DFT results

Within r²SCAN, B₂O₆PtSr in R3̄ (at T = 300 K) is found to have a lattice thermal conductivity (κl) along [100] of 12 W/mK, a b-direction phonon thermal conductivity kph of 12 W/mK and a phonon thermal conductivity parallel to c of 5.7 W/mK. Within r2SCAN+U, In₂O₆VZn in P1 (at T = 600 K) is found to have a lattice thermal conductivity of 2.9 W/mK, a monoisotopic lattice thermal conductivity of 2.9 W/mK, a κ_lat (grain size 100 nm) of 2.3 W/mK, a thermal diffusivity of the lattice of 0.87 mm²/s, a volumetric heat capacity at constant volume of 3.36 MJ/(m³ K) and a heat-capacity-weighted anharmonic phonon linewidth as a percentage of frequency of 5.7. LaSe₆Y₃ in P2₁/m (at T = 600 K) was studied in r2SCAN+rVV10, where its lattice thermal conductivity (κl) along [100] equals 1.1 W/mK, its b-direction phonon thermal conductivity kph equals 1.8 W/mK and its phonon thermal conductivity parallel to c equals 1.3 W/mK. Within r²SCAN, MgTiIrGa in F-43m (at 600 K) is found to have a lattice thermal conductivity of 1.7 W/mK, a monoisotopic lattice thermal conductivity of 1.7 W/mK, a κ_lat (grain size 100 nm) of 1.5 W/mK, a thermal diffusivity of the lattice of 0.64 mm²/s, a volumetric heat capacity at constant volume of 2.66 MJ/(m³ K) and a heat-capacity-weighted anharmonic phonon linewidth as a percentage of frequency of 6.0. F₈Zn₂Zr in C2/m (at T = 300 K) was studied in r²SCAN, where its lattice thermal conductivity (κl) along [100] equals 2.1 W/mK, its b-direction phonon thermal conductivity kph equals 2.8 W/mK and its phonon thermal conductivity parallel to c equals 2.2 W/mK. Mg₇NiO₁₆Si₄ in P1̄ (at T = 300 K) was studied in r2SCAN+U, where its lattice thermal conductivity equals 9.7 W/mK, its monoisotopic lattice thermal conductivity equals 9.8 W/mK, its κ_lat (grain size 100 nm) equals 6.6 W/mK, its thermal diffusivity of the lattice equals 3.6 mm²/s, its volumetric heat capacity at constant volume equals 2.71 MJ/(m³ K) and its heat-capacity-weighted anharmonic phonon linewidth as a percentage of frequency equals 1.2. olivine cobalt(III) phosphate (at T = 600 K) was studied in r2SCAN+U, where its lattice thermal conductivity (κl) along [100] equals 3.6 W/mK, its b-direction phonon thermal conductivity kph equals 3.1 W/mK and its phonon thermal conductivity parallel to c equals 3.6 W/mK. Fe₁₂O₁₃ in P1 (at T = 600 K) was studied in r2SCAN+U, where its lattice thermal conductivity (κl) along [100] equals 2.6 W/mK, its b-direction phonon thermal conductivity kph equals 2.5 W/mK and its phonon thermal conductivity parallel to c equals 2.4 W/mK. FeCrV4O12 in C2 (at 600 K) was studied in r2SCAN+U, where its lattice thermal conductivity (κl) along [100] equals 1.8 W/mK, its b-direction phonon thermal conductivity kph equals 2.1 W/mK and its phonon thermal conductivity parallel to c equals 2.6 W/mK. Within r²SCAN, BaCaO₈Se₂ in R3̄ (at T = 300 K) is found to have a lattice thermal conductivity (κl) along [100] of 1.6 W/mK, a b-direction phonon thermal conductivity kph of 1.6 W/mK and a phonon thermal conductivity parallel to c of 1.5 W/mK. Within r2SCAN+U, FeGaTeO6 in P-31c (at 600 K) is found to have a lattice thermal conductivity of 4.5 W/mK, a monoisotopic lattice thermal conductivity of 4.5 W/mK, a κ_lat (grain size 100 nm) of 3.6 W/mK, a thermal diffusivity of the lattice of 1.3 mm²/s, a volumetric heat capacity at constant volume of 3.58 MJ/(m³ K) and a heat-capacity-weighted anharmonic phonon linewidth as a percentage of frequency of 3.3. Within r²SCAN, Ba₅ClO₁₅Os₃ in P6₃cm (at T = 600 K) is found to have a lattice thermal conductivity (κl) along [100] of 0.58 W/mK, a b-direction phonon thermal conductivity kph of 0.58 W/mK and a phonon thermal conductivity parallel to c of 0.67 W/mK. Ba3MnRu2O9 in P-3m1 (at 300 K) was studied in r2SCAN+U, where its lattice thermal conductivity equals 4.7 W/mK, its monoisotopic lattice thermal conductivity equals 4.7 W/mK, its κ_lat (grain size 100 nm) equals 3.4 W/mK, its thermal diffusivity of the lattice equals 1.8 mm²/s, its volumetric heat capacity at constant volume equals 2.58 MJ/(m³ K) and its heat-capacity-weighted anharmonic phonon linewidth as a percentage of frequency equals 2.1. La₃Rb₄S₈Y in R3̄m (at T = 600 K) was studied in r2SCAN+rVV10, where its lattice thermal conductivity equals 1.4 W/mK, its monoisotopic lattice thermal conductivity equals 1.4 W/mK, its κ_lat (grain size 100 nm) equals 1.1 W/mK, its thermal diffusivity of the lattice equals 1.0 mm²/s, its volumetric heat capacity at constant volume equals 1.38 MJ/(m³ K) and its heat-capacity-weighted anharmonic phonon linewidth as a percentage of frequency equals 4.5. Within r²SCAN, Ag2BiAlS4 in Pmn21 (at 300 K) is found to have a lattice thermal conductivity (κl) along [100] of 0.97 W/mK, a b-direction phonon thermal conductivity kph of 0.47 W/mK and a phonon thermal conductivity parallel to c of 0.59 W/mK. SrZrTeO6 in P312 (at 600 K) was studied in r²SCAN, where its lattice thermal conductivity equals 2.6 W/mK, its monoisotopic lattice thermal conductivity equals 2.6 W/mK, its κ_lat (grain size 100 nm) equals 2.2 W/mK, its thermal diffusivity of the lattice equals 1.0 mm²/s, its volumetric heat capacity at constant volume equals 2.57 MJ/(m³ K) and its heat-capacity-weighted anharmonic phonon linewidth as a percentage of frequency equals 3.2.